Simulation summary

We ran ωB97M-V with measured sublimation enthalpies on the reaction Ir(CH2CHCH2)3(g) + 21/2 H2(g) → Ir(s) + 9 CH4(g) (remark: this method missed its lab check) and found that its heat of reaction at 298 K (ΔH) is -9.95 eV. When the reaction Mo(CH2CHCH2)Cp(CO)2(g) + 8 HCOOH(g) → Mo(s) + 18 CO(g) + 13 H2(g) is calculated with ωB97M-V with measured sublimation enthalpies (remark: this method missed its lab check), the heat of reaction at 298 K (ΔH) is 12.60 eV. We ran ωB97M-V with measured sublimation enthalpies on the reaction Ru(PhEt)(chd)(g) + 1/9 (CH3)3CNH2(g) → Ru(s) + 43/9 CH3CCH(g) + 1/9 HCN(g) (PhEt: ethylbenzene, chd: 1,3-cyclohexadiene) (remark: this method missed its lab check) and found that its heat of reaction at 298 K (ΔH) is 7.18 eV.